Task: estimate the PBEsol result for trigonal CsF6TlZr in P312 (remark: without LO-TO splitting).
Answer: highest-frequency Γ mode without LO–TO splitting 555 cm-1

Task: estimate the AM05 result for triclinic LaO4Y in P1.
Answer: electron effective mass 0.71 m_e

Task: estimate the r²SCAN result for cubic Mg3O4Zn in Pm-3m ([111] axis strained uniaxially by -3%).
Answer: volume 9.2 Å³/atom

Q: What does GAM give for tetragonal Hf4RhZn in P4/mmm?
A: The density of states N(E) averaged over approximately EF ± 0.4 eV is 0.691 states/eV per atom.

Task: estimate the HSE06 result for CaRhZn2 in R3m.
Answer: density of states N(E) averaged over approximately EF ± 0.2 eV 0.344 states/eV per atom and average band velocity magnitude at EF 6.246 10⁵ m/s

Task: estimate the r²SCAN+D3(BJ)-ATM result for monoclinic gallium(III) sulfide (at 8 GPa).
Answer: ε(0) 9.7
When Ga2S3 (γ, F-43m) at ambient pressure is measured, the static permittivity is 7.5 (298 K, infrared reflectivity).

Q: What does PET-OMat-S (machine-learned potential) give for tetragonal Cu2NiPt in P4/mmm?
A: The formation enthalpy is -0.07 eV per atom.

Q: What does r²SCAN give for orthorhombic As3BGa3N in Pmm2?
A: The calculated density is 5.542 g cm⁻³, the average nearest-neighbor distance is 2.172 Å, the lattice parameter a is 3.633 Å, the unit-cell edge length b is 3.641 Å, the cell parameter along the c axis is 10.39 Å and the B-site bond length averaged over the 4 nearest neighbours is 2.150 Å.